crystal; space group; case; theory; remark; result
La2PdCu3; Fmmm; neutral Pd vacancy, 36-atom cell; DFT-HSE06; -; density of states within about 0.4 eV of the Fermi level 0.520 states/eV per atom
Sc6Ga2N; Fm-3m; Zn substituting for Ga, 1 in 8; DFT-r2SCAN; -; density of states within about 0.4 eV of the Fermi level 0.836 states/eV per atom
Ca3Au4; R-3; -; GAM; -; density of states within about 0.4 eV of the Fermi level 0.427 states/eV per atom
Ti4NbAl5; Cm; lead atom occupying an aluminum lattice site (next to 6 Al, 2 Nb and 4 Ti), 1 out of 15; DFT-r2SCAN; -; density of states within about 0.4 eV of the Fermi level 0.686 states/eV per atom
TiCo; Pm-3m; Li substituting for Co, 1 in 16; DFT-PBEsol; -; "density of states within about 0.4 eV of the Fermi level 1.115 states/eV per atom; spin polarisation near the Fermi level 13.30 %; largest spin moment on one atom 0.785 μB"
Ti5Rh3; Im-3m; -; r²SCAN+SOC; -; density of states within about 0.4 eV of the Fermi level 1.044 states/eV per atom
Sc3CoIn3Ge2; P31m; lead atom occupying a germanium lattice site, 1 out of 6; SOGGA11; -; density of states within about 0.4 eV of the Fermi level 0.484 states/eV per atom
L12 TaRh3; -; chromium atom occupying a tantalum lattice site, 1 out of 8; DFT-PBEsol; -; "density of states within about 0.4 eV of the Fermi level 0.677 states/eV per atom; spin polarisation near the Fermi level 5.96 %"
Ni3InC; R-3m; chlorine atom occupying a carbon lattice site, 1 out of 7; r²SCAN+SOC; -; density of states within about 0.4 eV of the Fermi level 0.425 states/eV per atom
La4Cu2O; I4/mmm; S substituting for O, 1 in 5; r²SCAN+D4; -; density of states within about 0.4 eV of the Fermi level 0.798 states/eV per atom
AgZnGa; P3m1; -; WC; doubtful; density of states within about 0.4 eV of the Fermi level 0.336 states/eV per atom
MgAg2TeSe4; Imma; In substituting for Mg, 1 in 4; DFT-PBEsol; -; density of states within about 0.4 eV of the Fermi level 0.244 states/eV per atom
Y5Ir2Ga; Fmmm; tin atom occupying a gallium lattice site, 1 out of 4; DFT-r2SCAN; -; density of states within about 0.4 eV of the Fermi level 0.879 states/eV per atom
TiMo6Al; C2/m; neutral molybdenum vacancy (next to 1 Al, 10 Mo and 3 Ti), cell size N_atoms = 24; r²SCAN+D3(BJ)-ATM; -; density of states within about 0.4 eV of the Fermi level 0.804 states/eV per atom
Rh3Sn7; Im-3m; neutral rhodium-on-tin antisite (7-fold site), cell size N_atoms = 40; DFT-HSE06; -; density of states within about 0.4 eV of the Fermi level 0.302 states/eV per atom
AlB2-type NbB2; -; barium atom occupying a niobium lattice site, 1 out of 8; DFT-r2SCAN; -; density of states within about 0.4 eV of the Fermi level 0.327 states/eV per atom